DFT results

Hf2BSe in R3m, on the lattice of Hf2CSe | DFT (r2SCAN) | intrinsic resistivity at 300 K: 29.2 μΩ cm
Ta₃MoGeP₃ in Amm2, No. 38 | DFT (r2SCAN) | intrinsic resistivity at 300 K: 37.9 μΩ cm